We ran r2SCAN on rhombohedral Fe$_7$Ga$_5$Al$_{19}$ (R3, #146) and found that its energy of formation is -0.17 eV/atom.
We ran r2SCANh on tetragonal K$_2$CdSiTe$_4$ (I$\bar{4}$2m, #121) and found that its energy of formation is -0.79 eV/atom.
When trigonal Li$_4$Be$_2$As$_2$S (P$\bar{3}$m1, #164) is calculated with HSE06+D3, the energy of formation is -0.88 eV/atom.
When monoclinic Bi$_8$SiF$_6$ (C2/c, #15) is calculated with r2SCAN, the energy of formation is -1.54 eV/atom.
When hexagonal LiCaSn (P6$_3$/mmc, #194) is calculated with PBEsol, the energy of formation is -0.55 eV/atom.
We ran optB88-vdW on rhombohedral InTiGePSe$_6$ (R3, #146) and found that its energy of formation is -0.47 eV/atom.
When trigonal InGe$_3$Te (P3m1, #156) is calculated with r2SCAN+rVV10, the energy of formation is -0.06 eV/atom.
When Mg2B2O5 (P21/c) is calculated with r2SCAN, the energy of formation is -2.85 eV/atom.
We ran vdW-DF3-opt2 on orthorhombic tantalum trisulfide (TaS$_3$) (Pnma, #62) and found that its energy of formation is -0.89 eV/atom.
We ran r2SCAN+rVV10 on rhombohedral silver indium diselenide (AgInSe$_2$) (R3m, #160) and found that its energy of formation is -0.43 eV/atom. As measured, AgInSe2 (I-42d) has a formation enthalpy of -241.8 kJ/mol.
When monoclinic CdSb$_2$ (P2$_1$/c, #14) is calculated with r2SCAN+rVV10, the energy of formation is -0.02 eV/atom.
We ran r2SCAN+rVV10 on tetragonal TlIn$_4$ (I4/m, #87) and found that its energy of formation is 0.01 eV/atom.
When tetragonal LiZnGaAs$_2$ (P$\bar{4}$m2, #115) is calculated with r2SCAN, the energy of formation is -0.48 eV/atom.
We ran r2SCAN+U on Ni4TaNb4Sb3O24 (Cmm2) and found that its energy of formation is -2.27 eV/atom.
When tetragonal AgZn$_2$BO$_4$ (I$\bar{4}$2m, #121) is calculated with r2SCAN, the energy of formation is -1.63 eV/atom.
When LiAu (Fm-3m) (no spin) is calculated with HSE06, the energy of formation is -0.22 eV/atom.
When chalcopyrite zinc silicon arsenide is calculated with r2SCAN+rVV10, the energy of formation is -0.27 eV/atom. When it is measured, the formation enthalpy is -92.9 kJ/mol.
When monoclinic BiSb$_3$SiTe$_3$ (C2/m, #12) is calculated with r2SCAN+rVV10, the energy of formation is -0.11 eV/atom.
When body-centered tetragonal niobium dioxide (I4$_1$/a, #88) is calculated with r2SCAN, the energy of formation is -2.79 eV/atom. When NbO2 (I41/a) is measured, the formation enthalpy is -795.91 kJ/mol (298 K).
When monoclinic Ti$_2$WO$_6$ (Cm, #8) is calculated with r2SCAN+U, the energy of formation is -2.85 eV/atom.
When Ba3Sr2In2Se6 (R-3m) is calculated with r2SCAN, the energy of formation is -1.90 eV/atom.
We ran r2SCAN on tetragonal Nb$_{17}$V$_6$Tc$_8$O$_{16}$ (I4/mmm, #139) and found that its energy of formation is -1.63 eV/atom.
We ran r2SCAN on rhombohedral Al$_5$BO$_5$ (R3, #146) and found that its energy of formation is -2.34 eV/atom.
When cubic Co$_2$RhTe$_4$ (Fd$\bar{3}$m, #227) is calculated with r2SCAN, the energy of formation is -0.16 eV/atom.
When trigonal NaHf$_4$Al$_4$C$_7$ (P$\bar{3}$m1, #164) is calculated with r2SCAN, the energy of formation is -0.61 eV/atom.
When tetragonal Ba$_3$Bi$_4$O$_{12}$ (P4/mmm, #123) is calculated with PBE0, the energy of formation is -1.55 eV/atom.
When SrAlSn (P-6m2) is calculated with r2SCAN, the energy of formation is -0.51 eV/atom.
We ran r2SCAN+rVV10 on orthorhombic LiSi$_2$As$_3$ (Cmc2$_1$, #36) and found that its energy of formation is -0.26 eV/atom.
We ran r2SCAN on triclinic ScGa$_2$RhO$_6$ (P$\bar{1}$, #2) and found that its energy of formation is -2.21 eV/atom.
We ran r2SCAN on monoclinic Cs$_2$Cr$_3$Hf$_4$Si$_3$O$_{24}$ (C2, #5) and found that its energy of formation is -2.79 eV/atom.
When tetragonal CuHg$_2$GaTe$_4$ (I$\bar{4}$2m, #121) is calculated with HSE06, the energy of formation is -0.34 eV/atom.
We ran r2SCAN+rVV10 on orthorhombic cadmium germanium arsenide (CdGeAs$_2$) (Pna2$_1$, #33) and found that its energy of formation is -0.13 eV/atom. In experiments on CdGeAs2 (I-42d), the formation enthalpy is -64.8 kJ/mol.